| compound | system | functional | remark | result |
|---|---|---|---|---|
| otherwise bare GaN(101̄0) | reaction In(CH3)3(g) + NH2* → NH(In(CH3)2)* + CH4(g) (exchange with a surface group; the two bonds swap partners) at a surface Ga atom, neighbouring N site occupied by H, cell area 1.32 nm² | HSE06-D3(BJ)//r2SCAN+rVV10 | not checked against measurements; other bonds change too | reaction energy (from the separated reactants to the separated products) -2.41 eV; reaction energy (from the separated reactants to the adsorbed products, before desorption) -2.53 eV; desorption energy of the gaseous product 0.11 eV |
| dissociation of adsorbed CH₃C(CH)NC into adsorbed CH₃C(C)NC and H on Ni(111) | - | r2SCAN+rVV10//rev-vdW-DF2 | not checked against measurements | reaction energy (each species adsorbed separately) -0.11 eV |
| MoOCl₄* + SiCl₃* → MoOCl₃* + SiCl₄* step on the (112) surface of tetragonal MoSi₂ with Si termination | - | RPBE//rev-vdW-DF2 | this method puts whole depositions too far uphill; the surface itself rearranges | reaction energy (each species adsorbed separately) 0.27 eV |
| bond scission in adsorbed HCN yielding CH* + N* on the Si/Ti-terminated (131) plane of the C54 polymorph of TiSi₂ (Miller indices for a < b < c) | - | r2SCAN+rVV10//rev-vdW-DF2 | not checked against measurements; the surface itself rearranges | reaction energy (each species adsorbed separately) -1.36 eV |
| decomposition of surface-bound O₂ to 2 surface-bound oxygen atoms on Ru(0001) already carrying 11.8 O per nm² | 1.02 nm² surface supercell | RPBE//rev-vdW-DF2 | not checked against measurements | reaction energy (each species adsorbed separately) -2.56 eV |
| α-quartz SiO2(0001) with 9.7 geminal silanols per nm² | etch step (*O)SiF3 + PF5(g) → *OPF4 + SiF4(g) (PF5 breaking the last Si-O back bond; once the site has reacted with 1 HF), 1.44 nm² cell | r2SCAN+rVV10 | not checked against measurements; other bonds change too | reaction energy (from the separated reactants to the separated products) -0.24 eV; reaction energy (from the separated reactants to the adsorbed products, before desorption) 1.48 eV |
| the reaction Rh(Me-amd)(CO)2* + H* → Rh(CO)2* + HMe-amd* on Si-terminated MnP-type RhSi(011) (axes b < a < c) | HMe-amd: N,N'-dimethylacetamidine, Me-amd: N,N'-dimethylacetamidinate | rev-vdW-DF2 | this method puts whole depositions too far uphill | reaction energy (each species adsorbed separately) -0.55 eV |
| the reaction Cu(cod)* → Cu* + cod* on Cu(111) | cod: 1,5-cyclooctadiene | RPBE//rev-vdW-DF2 | this method puts whole depositions too far uphill | reaction energy (each species adsorbed separately) 0.91 eV |
| CH₃Br* → CH₃* + Br* on the N-terminated ε-TaN(101̄1) surface | - | RPBE//rev-vdW-DF2 | not checked against measurements | reaction energy (each species adsorbed separately) -2.36 eV |
| reaction MoO(acac)2(OH)* + H* → MoO(acac)2* + H2O* on Mo(110) | acac: acetylacetonate | optB88-vdW//rev-vdW-DF2 | this method puts whole depositions too far uphill | reaction energy (each species adsorbed separately) 0.66 eV |
| disordered RuO₂ layer on Ru(0001), with 3.8 OH per nm² (a model of ruthenium's native oxide) | reaction OH* + H2 → H* + H2O, 1.57 nm² surface unit cell | rev-vdW-DF2//r2SCAN+rVV10 | not checked against measurements; its electronic state is in doubt; one patch of a glass that a learned potential made | reaction energy (from the separated reactants to the adsorbed products) -0.70 eV; reaction energy (from the separated reactants to the separated products) 0.43 eV; desorption energy of the gaseous product 1.13 eV |
| reaction Ni(Cp)* → Ni* + (Cp)* on Ni-terminated δ-Ni2Si(100) (axes b < a < c) | - | rev-vdW-DF2 | this method puts whole depositions too far uphill | reaction energy (each species adsorbed separately) 0.34 eV |